* rhombohedral Al4IrNiRh2 (R-3m): DFT (r2SCAN) bulk over shear modulus 2.21
* trigonal CdCs3F9Hg2 (P-3m1): DFT (r2SCAN) field gradient Vzz (Hg) -0.23 ×10²¹ V/m², field gradient's asymmetry (Hg) 0.00, quadrupole coupling size (Hg) 2.17 MHz, highest NQR line (Hg) 1.08 MHz
* orthorhombic MnMoO6Te (P2_12_12): r2SCAN with spin–orbit coupling magnetic anisotropy constant 0.017 MJ/m³
* triclinic SeTe (P1): r2SCAN with spin–orbit coupling (remark: The undoped crystal's own electrons and holes change the coefficient by 10 μV/K or more up to 10¹⁸ per cm³ at 600 K and up to 10¹⁹ at 900 K, and the second set's often at heavier doping and lower temperature too. Those values hang on the gap, and on giving electrons and holes the same relaxation time. r2SCAN usually makes a gap too narrow. HSE06 gives these bands a gap of 0.86 eV) undoped Seebeck coefficient (third, 600 K) -111 μV/K, undoped Seebeck coefficient (third, 900 K) 1 μV/K
* CaVO3 (C2/c): r2SCAN+U electron effective mass 0.73 m_e
* Sm(OH)2Cl (Pnma), holes: hybrid DFT (HSE06) Seebeck coefficient at 900 K (doping 1e+18 per cm³) 764 μV/K, Seebeck coefficient at 900 K (doping 1e+19 per cm³) 565 μV/K, Seebeck coefficient at 900 K (doping 1e+20 per cm³) 368 μV/K, Seebeck coefficient at 900 K (doping 1e+21 per cm³) 183 μV/K
* RuPd7 (Fm-3m): r2SCAN with spin–orbit coupling orbital moments (spins along c, Ru) 0.131 μB, orbital moments (spins along a, Ru) 0.114 μB
* hexagonal AgLa3S7Sn (P6_3), conduction electrons: HSE06 with spin–orbit coupling highest power factor over relaxation time (300 K) 13 ×10¹⁰ W/(m K² s), highest power factor over relaxation time (600 K) 25 ×10¹⁰ W/(m K² s), highest power factor over relaxation time (900 K) 29 ×10¹⁰ W/(m K² s)
* ZrCr2 on AlGaAs2(110): DFT (r2SCAN) interface energy 0.00 J/m²
* BiIrBr6 (C2), 193Ir Mössbauer spectrum: r2SCAN+rVV10 quadrupole splitting (Ir) 0.39 mm/s, field gradient Vzz (Ir) 2.17 ×10²¹ V/m², field gradient's asymmetry (Ir) 0.99
* trigonal HgI6InNp (P312): r2SCAN+U field gradient Vzz (Hg) -1.86 ×10²¹ V/m², field gradient's asymmetry (Hg) 0.08, quadrupole coupling size (Hg) 17.4 MHz, highest NQR line (Hg) 8.73 MHz
* orthorhombic Ba4PtSi3 (Pmm2): DFT (r2SCAN) field gradient Vzz (Pt) -29.1 ×10²¹ V/m², field gradient's asymmetry (Pt) 0.36
* monoclinic BaGa2Ge2O8 (P2_1/c), F at the O position (F_O), site 4e, (x, y, z) = (0.43, 0.19, 0.57), μ limit with the lowest defect E_form: r2SCAN with HSE06 band edges formation energy with Fermi level in mid gap 0.48 eV
* stannite copper cadmium tin sulfide, Cu-on-Sn antisite (Cu_Sn): hybrid DFT (HSE06) (remark: further charges may be stable) transition level above valence band (-1/-2) 0.71 eV, transition level below conduction band (-1/-2) 0.49 eV
* tetragonal Bi2FGdO4 (P4/mmm): r2SCAN with spin–orbit coupling orbital moments (spins along c, Gd) 0.016 μB, orbital moments (spins along [110], Gd) 0.016 μB
* monoclinic GaIrO5Sr (C2/c), Ir-193 Moessbauer spectrometry: DFT (r2SCAN) quadrupole splitting (Ir) 5.87 mm/s, field gradient Vzz (Ir) 35.4 ×10²¹ V/m², field gradient's asymmetry (Ir) 0.68
* Pd5AuGa6 (Cmmm): DFT (r2SCAN) field gradient Vzz (Au) 2.29 ×10²¹ V/m², field gradient's asymmetry (Au) 0.39, quadrupole coupling size (Au) 30.2 MHz, highest NQR line (Au) 15.5 MHz
* film of tetragonal Ti5Te4(100) on cubic Sc4C3(110): r2SCAN+rVV10 (remark: this method failed a lab check: work of separation) work of separation 1.37 J/m²
* hexagonal FeGaS7Tb3 (P6_3): DFT (r2SCAN) mean field temperature without 4f moments 278 K, Curie Weiss temperature without 4f moments -283 K, magnon bandwidth 37 meV
* Cu2Ga2TeS3 (C2), Si on Ga's site: DD-RSH-CAM transition level above valence band (+1/-1) 2.03 eV, transition level below conduction band (+1/-1) 0.21 eV
* orthorhombic F7KSc2 (Cmmm), Hf at the Sc position (Hf_Sc), under the most favorable growth conditions for the defect: r2SCAN with HSE06 band edges (remark: further charges may be stable) formation energy with Fermi level in mid gap -2.39 eV
* tetragonal Al2Fe2IrMn2Ni (P-4m2), Ir-193 Moessbauer spectrometry: DFT (r2SCAN) quadrupole splitting (Ir) -0.75 mm/s, field gradient Vzz (Ir) -4.39 ×10²¹ V/m², field gradient's asymmetry (Ir) 0.84
* fluorapatite (calcium fluoride phosphate), evaluated at temperature T = 300 K: DFT (r2SCAN) lattice thermal conductivity within one 100 nm grain (c) 1.6 W/(m K)
* triclinic Ba2Cu2F12Ni (P-1): r2SCAN+U shifted to the HSE06 gap direct absorption at 589 nm 8.1 per μm